DFT results

Rh<sub>6</sub>NiMo<sub>5</sub> (#71)
functional: r²SCAN
Mo 4d electron count per atom (filled states): 5.1
E<sub>F</sub>-referenced center of mass of the occupied Mo 4d partial DOS: -2.98 eV
Ni 3d electron count per atom (filled states): 8.8
E<sub>F</sub>-referenced center of mass of the occupied Ni 3d partial DOS: -1.89 eV
Rh 4d electron count per atom (filled states): 8.2
E<sub>F</sub>-referenced center of mass of the occupied Rh 4d partial DOS: -3.28 eV

Er<sub>4</sub>BaSi<sub>5</sub>O<sub>17</sub> (#11)
functional: r²SCAN
electron effective mass at 6° from [101]: 0.46 m0
effective electron mass in the b direction: 0.48 m0
electron effective mass at 6° from [10−1]: 0.49 m0